DFT results

Crystal; Symmetry; System; Theory; Remark; Result
As4BePb2Zn; I-42m; same cell size and shape as BeZnSn2As4; r2SCAN; -; "R(589 nm) 42.08 %; refractive index at 589 nm 3.683; k at 589 nm 1.872; refractive index at 193 nm 1.189; k at 193 nm 2.445"
CdPb2S4Sn; Pmm2; -; PBEsol; -; "R(589 nm) 46.87 %; refractive index at 589 nm 4.372; k at 589 nm 2.014; refractive index at 193 nm 1.154; k at 193 nm 1.734"
CCa6Cl6Te; P4/mmm; -; r2SCAN; -; "R(589 nm) 13.42 %; refractive index at 589 nm 2.080; k at 589 nm 0.351; refractive index at 193 nm 1.956; k at 193 nm 0.756"
AsF3 (arsenic(III) fluoride); Ama2; -; evGW0@PBEsol; doubtful: the result may owe much to the strain of another method's geometry; "R(589 nm) 3.432 %; refractive index at 589 nm 1.455; refractive index at 193 nm 1.562; k at 193 nm 0.000"
FeLaO6Ti2; R3; -; PBEsol; -; "R(589 nm) 13.96 %; refractive index at 589 nm 2.134; k at 589 nm 0.314; refractive index at 193 nm 2.240; k at 193 nm 1.263"
GaSiZr6; P-6m2; same cell size and shape as Ti6GaSi; PBEsol; -; "R(589 nm) 61.65 %; refractive index at 589 nm 3.176; k at 589 nm 3.960; refractive index at 193 nm 1.465; k at 193 nm 2.417"
CLiSc2Sn; P4/mmm; -; r2SCAN; -; "R(589 nm) 40.61 %; refractive index at 589 nm 2.793; k at 589 nm 2.103; refractive index at 193 nm 1.237; k at 193 nm 1.635"
CrB-type niobium monoboride; -; biaxially strained by +3% in the (010) plane; PBEsol; -; "R(589 nm) 52.26 %; refractive index at 589 nm 3.214; k at 589 nm 3.028; refractive index at 193 nm 1.867; k at 193 nm 2.453"
As4BiLa5; I4/mmm; [110] axis strained uniaxially by -2%; PBEsol; -; "R(589 nm) 35.11 %; refractive index at 589 nm 3.127; k at 589 nm 1.498; refractive index at 193 nm 1.282; k at 193 nm 2.331"
GeHf3O; Cmcm; [100] axis strained uniaxially by +2.4%; r2SCAN; -; "R(589 nm) 50.15 %; refractive index at 589 nm 3.116; refractive index at 193 nm 1.882; k at 193 nm 1.855"
TiMn4Al; F-43m; -1.5% biaxial strain in the (111) plane; r2SCAN; -; "R(589 nm) 68.20 %; refractive index at 589 nm 3.521; k at 589 nm 4.884; refractive index at 193 nm 0.875; k at 193 nm 2.482"
BaCa3O12; C2; -; HSE06; -; "R(589 nm) 7.010 %; refractive index at 589 nm 1.720; k at 589 nm 0.000; refractive index at 193 nm 2.016; k at 193 nm 0.035"
IKNiO6; P312; [0001] axis strained uniaxially by +2.4%; r2SCAN; doubtful: two programs disagree under PBEsol; "R(589 nm) 30.38 %; k at 589 nm 0.998; refractive index at 193 nm 1.222"
Cu10AlPt; P-62m; -; SCAN+rVV10; -; "R(589 nm) 68.95 %; k at 589 nm 3.943; refractive index at 193 nm 1.283; k at 193 nm 1.752"
FeNi9Pd2; P4/mmm; -; r2SCAN; -; "R(589 nm) 71.51 %; refractive index at 589 nm 2.317; k at 589 nm 4.640; refractive index at 193 nm 1.144; k at 193 nm 1.815"
Ag2SSnTe3Zn; Cm; -; PBEsol; -; "R(589 nm) 29.23 %; refractive index at 589 nm 3.151; k at 589 nm 0.759; refractive index at 193 nm 1.451; k at 193 nm 2.080"
Cs3FH2; I4/mmm; -; GW (G0W0@PBEsol); -; "R(589 nm) 5.412 %; refractive index at 589 nm 1.606; k at 589 nm 0.000; refractive index at 193 nm 1.702; k at 193 nm 0.389"
CuMgSTe; P4/mmm; P = 1.5 GPa; r2SCAN; doubtful; R(589 nm) 12.61 %
Ge2IrPd2SiTi3; Amm2; -; PBEsol; -; "R(589 nm) 50.41 %; refractive index at 589 nm 3.555; k at 589 nm 2.815; refractive index at 193 nm 1.658; k at 193 nm 2.124"
YPd5Se; P4/mmm; -; BEEF-vdW; -; "R(589 nm) 49.23 %; refractive index at 193 nm 1.188; k at 193 nm 1.870"
LuTaO4 (lutetium tantalate); I4_1/amd; -; HSE06+BSE; -; "R(589 nm) 11.09 %; refractive index at 589 nm 1.998"
AlGaIn2Te4; Cm; -; r2SCAN; -; "R(589 nm) 43.70 %; refractive index at 589 nm 4.526; k at 589 nm 1.272; refractive index at 193 nm 1.292; k at 193 nm 2.315"
Al2CaO5Pb; Cm; -; HSE06+BSE; -; "R(589 nm) 15.62 %; refractive index at 589 nm 2.307"
3R-NbS2; R3m; at 1 GPa; rev-vdW-DF2; -; "R(589 nm) 29.72 %; refractive index at 589 nm 3.377; k at 589 nm 0.250; refractive index at 193 nm 1.707; k at 193 nm 2.297"